Calculated properties

formula & symmetry & case & functional & remark & result \\
\hline
TiVC$_2$ (titanium vanadium carbide) & - & (11$\bar{2}$0) slab, thickness t ≈ 7 Å (ordered-cell indices) & HSE06 & - & theoretical energy band gap 0.0 eV \\
FePb2 & I4/mcm & - & PBEsol & - & magnetic moment per atom 0.8 Bohr magnetons per atom \\
RuIrO$_4$ (ruthenium iridium oxide) & #65 & neutral O$_{i}$, 24 atoms per supercell, pure elements as reference & HSE06 & doubtful: it includes the strain energy of another functional's geometry & formation enthalpy 4.7 eV \\
CrTiCN & #99 & (110) surface plane, t$_{film}$ = 10.4 Å & PBEsol+DMFT & - & largest local d moment surviving at long times in the paramagnet 2.455 μB; largest unscreened (instantaneous) d-shell local moment 2.820 μB \\
TaNb11 & - & (001) film, about 15 Å thick & vdW-DF3-opt1 & - & work function φ 3.8 eV \\
WMo$_4$S$_4$Se$_6$ & #8 & isolated sheet, 2 monolayers & rVV10 & - & cleavage energy 0.5 J m-2 \\
In2GaAlTe4 & C2 & (100) surface, 10.5 Å film & HISS & doubtful: the cells may differ in a second way, such as a distortion that only some of them made, so their differences needn't come from the stated change & theoretical E$_g$^dir 0.997 eV \\
Ba2BiTaO6 & R-3 & Nb substituting for Bi, 1 in 4 & PBEsol & - & total spin magnetic moment of the cell 2 μB \\
Ni$_4$Au$_2$Cu$_3$ intermetallic & #12 & - & EAM (force field) & - & mean atomic volume 12 Å³/atom \\
LaYGaAl intermetallic & #216 & - & MS0 & - & DOS within ~0.4 eV of E$_F$ 0.449 states/eV per atom \\
Mg$_4$Zn$_2$S$_4$TeSe & #8 & - & r2SCAN & - & m$_h$* (harmonic average over directions) 0.697 m_0; mixing enthalpy with respect to Cmc21 Mg$_2$ZnS$_2$Se and Cmc21 Mg$_2$ZnS$_2$Te 4.605 meV/atom \\
Ti$_4$Rh$_8$NiPd$_3$ intermetallic & #139 & - & r2SCAN & - & E$_f$ -0.6 eV per atom \\